First-principles data

compound & space group & functional & calculated lowest direct energy gap at the G0W0 level including spin–orbit interaction [eV] & calculated offset of the smallest direct gap above the band gap in G0W0 with SOC [eV] \\
\hline
orthorhombic NaTaO3 & Pnma & G0W0 from r2SCAN (with r2SCAN's spin-orbit coupling added) & 4.51 & 0.00 \\
RhNbO$_{4}$ & No. 109 & G0W0 from r2SCAN (with r2SCAN's spin-orbit coupling added) & 1.95 & 0.01 \\
Al4Sb3P & I-42m & G0W0 from r2SCAN (with r2SCAN's spin-orbit coupling added) & 1.75 & 0.02 \\
Ag$_{2}$GeO$_{3}$ & No. 19 & G0W0 from r2SCAN (with r2SCAN's spin-orbit coupling added) & 1.65 & 0.07 \\
La$_{5}$C$_{2}$I$_{9}$ & No. 2 & G0W0 from r2SCAN (with r2SCAN's spin-orbit coupling added) & 2.45 & 0.02 \\
BaCN$_{2}$ & No. 167 & G0W0 from r2SCAN (with r2SCAN's spin-orbit coupling added) & 4.15 & 0.00 \\
AgV$_{3}$O$_{8}$ & No. 11 & G0W0 from r2SCAN (with r2SCAN's spin-orbit coupling added) & 1.91 & 0.08 \\
Cd3ZnO4 & Pmn21 & G0W0 from r2SCAN (with r2SCAN's spin-orbit coupling added) & 0.99 & 0.00 \\
Cd$_{5}$SeS$_{4}$ & No. 4 & G0W0 from r2SCAN (with r2SCAN's spin-orbit coupling added) & 2.25 & 0.00 \\
AlGeP & No. 156 & G0W0 from r2SCAN (with r2SCAN's spin-orbit coupling added) & 1.86 & 0.46 \\
ZnAl$_{2}$Te$_{4}$ & No. 82 & G0W0 from r2SCAN (with r2SCAN's spin-orbit coupling added) & 2.74 & 0.00 \\
calcite LuBO3 & R-3c & G0W0 from r2SCAN (with r2SCAN's spin-orbit coupling added) & 8.26 & 0.32 \\
LiI & No. 186 & G0W0 from r2SCAN (with r2SCAN's spin-orbit coupling added) & 6.45 & 0.00 \\